Q: What does HSE06 on r2SCAN+rVV10 geometries give for an AbA/BcB/CaC/AbA/CaC/AbA-stacked 6-layer WSe2 (stacking sequence read from the bottom up, capital letters denote anions) (remark: not checked against measurements)?
A: The projected weight of the lowest-energy conduction band state on layer 5 from the bottom is 8 % and the projected weight of the lowest-energy conduction band state on layer 6 from the bottom is 2 %.

Q: What does HSE06 on r2SCAN+rVV10 geometries give for an AbA/BcB/CaC/AbA/CaC/AbA-stacked 6-layer MoS2 (stacking sequence read from the bottom up, capital letters denote anions) (remark: not checked against measurements)?
A: The projected weight of the lowest-energy conduction band state on layer 5 from the bottom is 0.00 % and the projected weight of the lowest-energy conduction band state on layer 6 from the bottom is 0.00 %.